First-principles data

Task: estimate the HSE06 hybrid DFT result for PbSn2ZnTe4 in P4mm (remark: doubtful: it includes the strain energy of another functional's geometry).
Answer: E_f -0.27 eV/atom

Task: estimate the N12 result for PdAu2In4 in R-3m.
Answer: E_f -0.18 eV/atom

Q: What does PET-OMAD-S (machine-learned potential) give for RbLa2TlSe4 in P-6m2?
A: The E_f is -1.49 eV/atom.

Q: What does r2SCAN meta-GGA give for V2W4C3N3 in P3m1?
A: The E_f is -0.46 eV/atom.

Q: What does PET-OMat-S (machine-learned potential) give for Sr2Pd3Sb4 in P-4m2?
A: The E_f is -0.72 eV/atom.

Task: estimate the DFT (PBEsol) result for Mg5Y in P4/mmm.
Answer: E_f -0.04 eV/atom

Task: estimate the MACE-MPA-0 (machine-learned potential) result for ZrCo3Ge4 in Pm.
Answer: E_f -0.25 eV/atom

Q: What does SevenNet-0 (machine-learned potential) give for BaSnO3 in R-3m?
A: The E_f is -2.15 eV/atom.

Task: estimate the PET-OMat-S (machine-learned potential) result for Nb4Ga3Al in Pmm2.
Answer: E_f -0.31 eV/atom

Task: estimate the rev-vdW-DF2 result for VSn2Se6 in C2/m.
Answer: E_f -0.40 eV/atom

Q: What does r2SCAN meta-GGA give for Al4ZrGeSe10 in Amm2?
A: The E_f is -0.75 eV/atom.

Task: estimate the DFT-LDA result for Zr4Si2CN in P-3m1.
Answer: E_f -1.21 eV/atom

In experiments on TaS2 (phase not stated), the formation enthalpy is -84.6 kcal/mol (298 K).
Q: What does SevenNet-l3i5 (machine-learned potential) give for TaS2 in R-3m (remark: doubtful: it includes the strain energy of another functional's geometry)?
A: The E_f is -1.02 eV/atom.

Task: estimate the MS0 result for Au2AgSb in P4/mmm.
Answer: E_f -0.01 eV/atom

Task: estimate the PET-MAD-S 1.6 (machine-learned potential) result for CaSnS3 in Cmcm.
Answer: E_f -1.24 eV/atom

Task: estimate the r²SCAN+D3(BJ) result for C4H4BI3N2 in P-1.
Answer: E_f -0.16 eV/atom

Q: What does r2SCAN meta-GGA give for SrSbO3 in C2/m?
A: The E_f is -2.26 eV/atom.

Task: estimate the r2SCAN meta-GGA result for PdCoSn6 in R-3.
Answer: E_f 0.06 eV/atom

Task: estimate the r2SCAN meta-GGA result for TiVSi in P4/nmm.
Answer: E_f -0.72 eV/atom

Task: estimate the DFT (PBEsol) result for Au2AlAsSe4 in I-4.
Answer: E_f -0.11 eV/atom

Q: What does DFT (PBEsol) give for PbSnSe3 in Amm2 (remark: doubtful: the cells may differ in a second way, such as a distortion that only some of them made, so their differences needn't come from the stated change)?
A: The E_f is -0.25 eV/atom.

Q: What does MACE-MPA-0 (machine-learned potential) give for Fe3CoPt2Ni2 in Pmmm?
A: The E_f is -0.15 eV/atom.

Q: What does r²SCAN+SOC give for Hf4AuGeC2 in P-6m2?
A: The E_f is -0.88 eV/atom.

Task: estimate the DFT (PBEsol) result for ZrMoSi in I4/mmm.
Answer: E_f -0.70 eV/atom

Q: What does HSE06 hybrid DFT give for Au3Sn in Fm-3m (remark: doubtful: it includes the strain energy of another functional's geometry)?
A: The E_f is 0.00 eV/atom.

Q: What does HSE06 hybrid DFT give for V3Co4Ge2Si2 in Immm?
A: The E_f is -0.18 eV/atom.

Task: estimate the AM05 result for TaVSe5 in P-1 (remark: doubtful: it includes the strain energy of another functional's geometry).
Answer: E_f -0.50 eV/atom

Q: What does DFT (PBEsol) give for NiGeO3 in R-3?
A: The E_f is -1.29 eV/atom.

Task: estimate the MACE-MPA-0 (machine-learned potential) result for ordered PbS0.2Te0.8 in Imm2.
Answer: E_f -0.43 eV/atom

Q: What does WC give for Pb3Ge5Se2Te6 in Cm (remark: doubtful: it includes the strain energy of another functional's geometry)?
A: The E_f is -0.22 eV/atom.

Task: estimate the r2SCAN meta-GGA result for NdCo2Cd in Pmma (remark: doubtful).
Answer: E_f -0.18 eV/atom

Task: estimate the r2SCAN meta-GGA result for Tl2MgFCl3 in Immm.
Answer: E_f -1.93 eV/atom